Simulation summary

r2SCAN predicts that Ga6AlSb7 (space group I-4m2) has a density ρ of 5.320 g/cm3, a mean distance to the closest neighbouring atom of 2.658 Å, a lattice parameter a of 4.347 Å, a c-axis lattice parameter of 42.87 Å and a mean distance d_avg of the 4 nearest atoms from the Sb site of 2.659 Å.